{"compound": "HfZrO4", "space_group": "#7", "system": "nitrogen–tantalum complex (N(O)–Ta(Hf)), polar orthorhombic phase, Hf and Zr in alternate (001) planes, charge -1, spin 1/2, on the O site with 2 Hf and 2 Zr at a mean 2.19 Å, about C1 symmetry, nucleus: Zr with 7 O at 2.04 to 2.25 Å, 3.46 Å from the atom with the most spin", "method": "r²SCAN on HSE06 geometries", "remark": "hardly checked against measurements for such a metal; the isotropic part is numerically unsure by about 3 MHz; the isotropic part lacks core polarization; in a test radical the isotropic part was over 25% off the all-electron value", "isotropic component of the ⁹¹Zr hyperfine tensor [MHz]": -9.88}
{"compound": "baddeleyite (ZrO2)", "system": "aluminum–nitrogen complex (Al(Zr)–N(O)), charge +3, spin 1/2, on the O site with 3 Zr at a mean 2.09 Å, about C1 symmetry, nucleus: Zr with 7 O at 2.07 to 2.31 Å, 3.23 Å from the atom with the most spin", "method": "PBEsol on HSE06 geometries", "remark": "the isotropic part is numerically unsure by about 3 MHz; the isotropic part lacks core polarization", "isotropic component of the ⁹¹Zr hyperfine tensor [MHz]": -21.9}